{"compound": "CoH(PF3)4* → Co(PF3)4* + H* on Si-precovered Co/Si-terminated CoSi(100) (14.1 Si/nm²)", "system": "slab area 1.56 × 10⁻¹⁴ cm² per cell", "method": "rev-vdW-DF2", "remark": "the surface itself rearranges", "Co-H separation at the saddle point for the dissociating bond [angstrom]": 1.83, "imaginary frequency of the transition state (magnitude, rigid slab) [1/cm]": 217, "net charge on the adsorbate at the saddle point (Bader partitioning) [e]": -0.60, "change in forward activation energy on including zero-point energy [eV]": -0.12}